Calculations on CuZrSc$_2$O (P4/mmm) with r²SCAN yield a field gradient Vzz (O) of 0.52 ×10²¹ V/m², a field gradient's asymmetry (O) of 0.00, a quadrupole coupling size (O) of 0.324 MHz and a highest NQR line (O) of 0.097 MHz.
Calculations on Y6RuBi2 (P-62m) with r2SCAN+rVV10 yield a states at Fermi level with spin-orbit coupling of 0.58 per eV per atom.
With r²SCAN, we obtain for Zn$_2$IrHf$_3$ (P$\bar{3}$m1) a calculated band gap of 0.0 eV.
With r2SCAN+rVV10, we obtain for PdSrSb (I4$_1$md) a calculated band gap of 0.0 eV.
With r2SCAN+U shifted to the HSE06 gap, we obtain for IrCoBiO$_6$ (P4$_2$nm) a calculated onset above band gap of 0.17 eV, an onset of direct absorption at 10 per μm of 1.22 eV, a direct absorption at 589 nm of 33 per μm and an efficiency of an ideal solar cell 0.5 μm thick by direct absorption of 25.4 %.
With r²SCAN, we obtain for MnRbO$_4$ (Pnma) a field gradient Vzz (Rb) of 2.44 ×10²¹ V/m², a field gradient's asymmetry (Rb) of 0.85, a quadrupole coupling size (Rb) of 7.89 MHz, a highest NQR line (Rb) of 4.40 MHz, a field gradient Vzz (Mn) of -0.55 ×10²¹ V/m² and a field gradient's asymmetry (Mn) of 0.25.
With r²SCAN, we obtain for Ce$_3$N$_4$ (R$\bar{3}$m) a nearest neighbours (Ce–N) of 2.24 Å.
Calculations on Zn$_9$Pd$_2$Sc (R$\bar{3}$m) with r²SCAN yield a nearest neighbours (Zn–Zn) of 2.42 Å, a nearest neighbours (Pd–Zn) of 2.80 Å and a nearest neighbours (Sc–Zn) of 2.88 Å.